Formula	System	Theory	Remark	Initial-state part of the C 1s shift (relative to C bonded to 2 H, O and C in gaseous Sb(OEt)3) [eV]
silanol-terminated SiO2 (α-cristobalite, (101) face) with 4.9 single ≡Si–OH sites per nm²	C atom (in C4H9O2Sb; bonded to H, O and C) of the adsorbed product of the step O-Sb(OEt)2* + H → O-Sb(OEt)(OCHMe)* + H2 (earlier: Sb(OEt)3 binds at O-H and loses OEt as EtOH), adsorption density 0.61 nm⁻²	r2SCAN ΔSCF on r2SCAN+rVV10 geometries	not checked against measurements; the product may have lower forms; about the mean of a spin-split line	0.00